According to DFT (PBEsol), Ge3 Pb1 Se2 Te2 (Cm, no. 8) has a formation energy per atom of -0.22 eV atom⁻¹.

According to rVV10, Al1 Br1 I2 (P-1, no. 2) has a formation energy per atom of -1.12 eV atom⁻¹.

At the PET-MAD-S 1.6 (machine-learned potential) level, Ba1 Mg1 Se2 (Pmmn, no. 59) shows a formation energy per atom of -1.93 eV atom⁻¹.

According to DFT (PBEsol), Ca2 P2 Sr1 (P-3m1, no. 164) has a formation energy per atom of -1.16 eV atom⁻¹.

At the DFT (PBEsol) level, Zr2CoSi2 (Immm) shows a formation energy per atom of -0.96 eV atom⁻¹.

According to rev-vdW-DF2, Br3 Cs1 K2 (Immm, no. 71) has a formation energy per atom of -2.00 eV atom⁻¹.

At the MACE-MPA-0 (machine-learned potential) level, Pt4 Ru2 Sc1 Zr5 (I4mm, no. 107) shows a formation energy per atom of -0.87 eV atom⁻¹.

At the PET-OMAD-S (machine-learned potential) level, Al1 V1 (Cmmm, no. 65) (remark: doubtful: it relaxed to a cell whose proportions differ from the given one's by over 8%) shows a formation energy per atom of -0.21 eV atom⁻¹.

According to r²SCAN+D3(BJ)-ATM, Ag2 Ga1 Ge1 Sr1 (I4mm, no. 107) has a formation energy per atom of -0.36 eV atom⁻¹.

According to DFT (r2SCAN), ordered In0.2Al0.8P0.2Sb0.8 (R3m, no. 160) has a formation energy per atom of -0.28 eV atom⁻¹.

According to PET-OMat-S (machine-learned potential), Ba2 Rh2 Zn1 (R-3m, no. 166) has a formation energy per atom of -0.26 eV atom⁻¹.

At the DFT-LDA level, Ta2S5 (C2/c) (remark: doubtful: it includes the strain energy of another functional's geometry) shows a formation energy per atom of -0.86 eV atom⁻¹.

According to r²SCAN+D3(BJ), Ca4 Se3 Sr2 Te3 (C2/m, no. 12) (remark: doubtful: it includes the strain energy of another functional's geometry) has a formation energy per atom of -2.14 eV atom⁻¹.

At the r²SCAN+D4 level, KBrF6 (R-3) shows a formation energy per atom of -1.62 eV atom⁻¹.

At the PET-OMat-S (machine-learned potential) level, ordered CsNa0.5Li0.5Te0.25Se0.75 (Fmm2, no. 42) shows a formation energy per atom of -1.10 eV atom⁻¹.

At the BLYP level, Y2ZrCu3 (P-3m1) (remark: doubtful: it includes the strain energy of another functional's geometry) shows a formation energy per atom of -0.17 eV atom⁻¹.

According to OFR2, Au3 N1 Pd1 (Pm-3m, no. 221) has a formation energy per atom of 0.57 eV atom⁻¹.

At the r²SCAN-L level, K4SSe (C2/m) (remark: doubtful: it includes the strain energy of another functional's geometry) shows a formation energy per atom of -1.07 eV atom⁻¹.

At the DFT-LDA level, Co3 Mn4 Ni1 (Im-3m, no. 229) shows a formation energy per atom of 0.18 eV atom⁻¹.

At the DFT-LDA level, MoIrGe (F-43m) shows a formation energy per atom of -0.08 eV atom⁻¹.

At the DFT (r2SCAN) level, Cr1 Mo3 Nb2 (R-3m, no. 166) shows a formation energy per atom of 0.12 eV atom⁻¹.

According to DFT (r2SCAN), Au2 In8 Ni1 Pd1 (I4/mmm, no. 139) has a formation energy per atom of -0.33 eV atom⁻¹.

At the r²SCAN+rVV10 level, MoTaNbC3 (P-3m1) shows a formation energy per atom of -0.46 eV atom⁻¹.

At the DFT (r2SCAN) level, ordered LiIn0.5Ga0.5O2 (I-4, no. 82) shows a formation energy per atom of -2.02 eV atom⁻¹.

At the MACE-MPA-0 (machine-learned potential) level, ordered Mg0.5Zn0.5Te (P-4m2, no. 115) shows a formation energy per atom of -0.69 eV atom⁻¹.

According to AM05, Ca2Mg3Cu (R-3m) has a formation energy per atom of -0.05 eV atom⁻¹.

According to rVV10, P2Se (P21/m) has a formation energy per atom of 0.02 eV atom⁻¹.

At the vdW-DF3-opt1 level, Ge4 Si2 Ti3 (C222, no. 21) (remark: doubtful: it includes the strain energy of another functional's geometry) shows a formation energy per atom of -0.48 eV atom⁻¹.

According to DFT (PBEsol), K4NiSb2S8 (P-1) has a formation energy per atom of -0.69 eV atom⁻¹.

At the DFT (PBEsol) level, K1 P1 Sr1 (R-3m, no. 166) shows a formation energy per atom of -0.63 eV atom⁻¹.

At the PBEsol+D3(BJ) level, As1 Na1 Sn1 (P63mc, no. 186) shows a formation energy per atom of -0.34 eV atom⁻¹.

According to LAK, Be1 Cd4 Se1 Te4 (Imm2, no. 44) (remark: doubtful: it includes the strain energy of another functional's geometry) has a formation energy per atom of -0.54 eV atom⁻¹.